With G0W0 from r²SCAN, we obtain for Ru4GeSi5 (space group Pca21) (start: r²SCAN) a least direct gap by G0W0 from r2SCAN of 1.03 eV and an excess of the least direct gap over the band gap by G0W0 from r2SCAN of 0.00 eV.